Computed values

According to optB88-vdW, the (101) surface plane of Mo-Pt-Cu compound MoPt3Cu2 [P4/mmm] (d_slab = 10.7 Å) has a workfunction of 5.13 eV.
At the LDA level, Tl2SnF2Br3Cl [Cm] (remark: doubtful: it includes the strain energy of another functional's geometry) shows a ΔH_mix relative to Tl2SnF2Cl4 (C2/m) and Tl2SnF2Br4 (C2/m) of 0.357 meV per atom.
At the vdW-DF-cx level, silicon substituting for indium (14-fold site) in Ca-Mg-In compound Ca4MgIn3 [R-3m] (site fraction 1/12) (remark: doubtful: it includes the strain energy of another functional's geometry) shows a ΔE_sub of 0.28 eV.
At the PBEsol level, the (10-10) surface plane of Ni-Al compound Ni5Al [P-62m] (d_slab = 14.9 Å) shows a γ_surf of 2.80 J/m^2.
According to AM05, the Sc-Au-Ag compound Sc2AuAg3 [P4mm] has a density of states N(E) averaged over approximately EF ± 0.4 eV of 0.413 states/eV per atom.
According to HISS, lead substituting for silver (next to 8 Ag, 2 Al and 2 In) in Ag-In-Al compound Ag6InAl [P4/mmm] (site fraction 1/24) has a density of states N(E) averaged over approximately EF ± 0.4 eV of 0.239 states/eV per atom.
At the PBEsol level, a (100) surface slab of barium palladium germanide (BaPdGe3) (thickness of about 9 Å, with substitution of the outermost Pd by Rh) shows a nearest-neighbor distance averaged over all atoms of 2.654 angstrom, a thickness excluding van der Waals radii of 6.906 angstrom and a distance from a substituted site to the nearest host atom in the film of 2.399 angstrom.
At the HSE06 level, titanium nickel silicide (Ti2Ni3Si4) [P-3m1] shows a density of states N(E) averaged over approximately EF ± 0.2 eV of 0.318 states/eV per atom.
At the PET-OMAD-S (machine-learned potential) level, a neutral rhodium vacancy in LaRhPdSbAs [P4/nmm] (relative to the pure elements, supercell of 30 atoms) shows a defect formation enthalpy ΔHf of 1.12 eV.
At the LDA level, B3Si [Imma] (remark: doubtful: it includes the strain energy of another functional's geometry) shows an enthalpy of formation of -0.03 eV per atom.
At the HSE06 level, the (10-10) surface plane of hafnium iridium germanide (HfIrGe) [P63mc] (d_slab = 11.0 Å) (remark: doubtful: the cells may differ in a second way, such as a distortion that only some of them made, so their differences needn't come from the stated change) shows a density of states N(E) averaged over approximately EF ± 0.2 eV of 0.442 states/eV per atom.
According to HSE06, thallium substituting for aluminum in strontium indium aluminum germanide (SrInAlGe2) [P3m1] (site fraction 1/9) has a ΔE_sub of 0.67 eV.
According to r²SCAN, neutral oxygen in an interstitial position in calcium tin antimonide (CaSn2Sb) [P4/mmm] (periodic cell with 32 atoms) has a maximum change in position of a host atom of 0.419 angstrom.
According to HSE06, Zn substituting for Ag in CsRb2Ag3Bi2 [R-3m] (1 in 12) has a calculated maximum gap around the Fermi energy of 1.399 eV and a calculated energy gap between occupied and unoccupied states of 0.000 eV.
At the HSE06 level, the (110) surface plane of yttrium telluride (Y5Te) [P4/mmm] (d_slab = 13.4 Å) shows a calculated bandgap energy of 0.00 eV.
According to r2SCAN+D3(BJ), bromine substituting for oxygen in CdI2-type nickel(IV) oxide (16.7% Br substitution) has a net spin magnetization integrated over the cell of 1 μ_B and a maximum local spin moment of 0.355 μ_B.
According to BLYP, a neutral platinum vacancy (site 1 of 3) in Pt-In compound Pt3In [C2/m] (periodic cell with 32 atoms) has a density of states N(E) averaged over approximately EF ± 0.4 eV of 0.545 states/eV per atom.
According to vdW-DF2, a (001) film of LaZn2In (about 8 Å thick (on the ordered crystal's own axes)) has a density of states N(E) averaged over approximately EF ± 0.2 eV of 0.624 states/eV per atom.
According to PBEsol, the (110) half-Heusler HfRuSb surface (d_slab = 13.2 Å) has a γ_surf of 1.62 J/m^2.
According to PET-OMat-S (machine-learned potential), the (100) HfCuSiAs surface [P4/nmm] (d_slab = 7.2 Å) has a γ_surf of 1.52 J/m^2.
According to PBEsol, the (10-10) surface plane of Ni-Sn compound NiSn [P6/mmm] (d_slab = 10.6 Å) has a density of states N(E) averaged over approximately EF ± 0.2 eV of 0.652 states/eV per atom.
At the optPBE-vdW level, the (11-20) surface plane of Au-Pd-In-Sn compound AuPd2InSn2 [P-3m1] (d_slab = 9.1 Å) shows a workfunction of 4.69 eV.
According to PBEsol, lithium substituting for zinc in Mg-Zn-Ga compound Mg5ZnGa2 [P63/mmc] (site fraction 1/6) (remark: doubtful) has a ΔE_sub of 0.03 eV.
At the HSE06 level, In substituting for Si (next to 2 Ge and 2 Si) in SnGe3Si6 [I-4m2] (1 in 30) (remark: doubtful) shows a ΔE_sub of 1.02 eV.